Calculated properties

Formula	Case	Functional	Result
third transition state in the aqueous cleavage of the Si-Si bond of SiH2-Si on an edge of a ten-atom cage cut from silicon and capped with H, as on a (100) face (a cluster model of silicon) by OH⁻	3 further explicit waters, etchant at 1 mol/L, associative path; at this point: H transfer	ωB97M-V/SMD//B3LYP-D4	IAO charge on the central Si atom 0.88 e; leaving-silicon IAO charge -0.17 e
second transition state in the aqueous cleavage of the Si-Si bond of SiH2-Si on an edge of a ten-atom cage cut from silicon and capped with H, as on a (100) face (a cluster model of silicon) by F⁻	3 further explicit waters, etchant at 1 mol/L, direct path with no adduct; at this point: Si-O forms and H transfer	ωB97M-V/SMD//B3LYP-D4	IAO charge on the central Si atom 0.93 e; leaving-silicon IAO charge -0.21 e; Si-O Wiberg bond order (forming bond) 0.37
third intermediate in the aqueous cleavage of the Si-Ge bond of Si(GeH3)2F-GeH3 (a cluster model of SiGe) by F⁻	3 further explicit waters, etchant at 1 mol/L, associative path; at this point: with the bond broken and a new group on the center	ωB97M-V/SMD//B3LYP-D4	IAO charge on the central Si atom 1.23 e; leaving-germanium IAO charge -0.39 e; Wiberg bond index of the newly formed Si–O bond 0.31
third saddle point along the reaction path for Si–Ge bond rupture by HF in water-solvated Si(GeH3)F2-GeH3 (cluster model for SiGe)	3 further explicit waters, etchant at 1 mol/L, associative path; at this point: 2 H transfers	ωB97M-V/SMD//B3LYP-D4	IAO charge on the central Si atom 1.69 e; leaving-germanium IAO charge -0.35 e
third transition state in the aqueous cleavage of the Si-Si bond of SiH2(OH)-SiF3 (a cluster model of silicon) by OH⁻	3 further explicit waters, etchant at 1 mol/L, associative path; at this point: 2 Si-O bonds form and H transfer	ωB97M-V/SMD//B3LYP-D4	IAO charge on the central Si atom 1.35 e; leaving-silicon IAO charge 1.41 e; Si-O Wiberg bond order (forming bond) 0.46
second intermediate in the aqueous cleavage of the Si-Si bond of Si(GeH3)2(OH)-SiH3 (a cluster model of SiGe) by OH⁻	3 further explicit waters, etchant at 1 mol/L, associative path; at this point: with the bond broken and a new group on the center	ωB97M-V/SMD//B3LYP-D4	IAO charge on the central Si atom 1.12 e; leaving-silicon IAO charge -0.25 e
third transition state in the aqueous cleavage of the Si-As bond of Si(OH)3-AsH2 (a cluster model of arsenic-doped silicon) by F⁻	3 further explicit waters, etchant at 1 mol/L, associative path; at this point: H transfer	ωB97M-V/SMD//B3LYP-D4	IAO charge on the central Si atom 1.97 e; leaving-arsenic IAO charge -0.44 e
second intermediate in the aqueous cleavage of the Si-H bond of Si(OH)3-H by OH⁻	3 further explicit waters, etchant at 1 mol/L, associative path; at this point: with the bond broken and a new group on the center	ωB97M-V/SMD//B3LYP-D4	IAO charge on the central Si atom 1.93 e; leaving-hydrogen IAO charge -0.53 e
second intermediate of Si-Ge bond breaking in the aqueous etching of SiGe by HF (modeled with the SiH2(OH)-Ge(SiH3)3 cluster)	3 further explicit waters, etchant at 1 mol/L, associative path; at this point: with the bond broken and a new group on the center	ωB97M-V/SMD//B3LYP-D4	IAO charge on the central Si atom 1.43 e; leaving-germanium IAO charge -0.64 e; Wiberg bond index of the newly formed Si–F bond 0.59
second intermediate in the aqueous cleavage of the Si-Si bond of Si(SiH3)2(OH)-SiH3 (a cluster model of silicon) by HF2⁻	1 further explicit water, etchant at 1 mol/L, associative path; at this point: with the bond broken and a new group on the center	ωB97M-V/SMD//B3LYP-D4	IAO charge on the central Si atom 1.10 e; leaving-silicon IAO charge -0.18 e; Wiberg bond index of the newly formed Si–F bond 0.58
the third transition state in the aqueous cleavage of the Si-Si bond of Si(SiH3)2(OH)-SiH3 (a cluster model of silicon) by HF2⁻	2 further explicit waters, etchant at 1 mol/L, associative path; at this point: H transfer	ωB97M-V/SMD//B3LYP-D4	IAO charge on the central Si atom 1.11 e; leaving-silicon IAO charge -0.08 e
second intermediate in the aqueous oxidation of the Si-Sn bond of Si(OH)3-SnH3 (a cluster model of SiGeSn) by H2O2	3 further explicit waters, etchant at 1 mol/L, multistep oxidation; at this point: with the bond broken and a new group on the center	ωB97M-V/SMD//B3LYP-D4	IAO charge on the central Si atom 1.96 e; leaving-tin IAO charge -0.17 e
second transition state in the aqueous cleavage of the Si-Si bond of Si(BH3⁻)(SiH3)(OH)-SiH3 (a cluster model of silicon with boron) by water	3 further explicit waters, in pure water, direct path with no adduct; at this point: 2 H transfers	ωB97M-V/SMD//B3LYP-D4	IAO charge on the central Si atom 1.13 e; leaving-silicon IAO charge -0.20 e
third transition state in the aqueous cleavage of the Si-Si bond of Si(AsH2)(SiH3)(OH)-SiH3 (a cluster model of silicon with arsenic) by HF2⁻	3 further explicit waters, etchant at 1 mol/L, associative path; at this point: 3 H transfers	ωB97M-V/SMD//B3LYP-D4	IAO charge on the central Si atom 1.20 e; leaving-silicon IAO charge -0.14 e
the third intermediate in the aqueous cleavage of the Si-C bond of Si(OH)3-CH2SiH3 (a cluster model of SiC or SiCO) by acid hydrolysis with H3O⁺	3 further explicit waters, etchant at 1 mol/L, dissociative path; at this point: with the bond broken and nothing in its place	ωB97M-V/SMD//B3LYP-D4	IAO charge on the central Si atom 1.92 e; leaving-carbon IAO charge -0.89 e
fourth transition state in the aqueous cleavage of the Si-Si bond of Si(SiH3)F2-SiH3 (a cluster model of silicon) by HF2⁻	3 further explicit waters, etchant at 1 mol/L, associative path; at this point: 2 H transfers	ωB97M-V/SMD//B3LYP-D4	IAO charge on the central Si atom 1.69 e; leaving-silicon IAO charge -0.20 e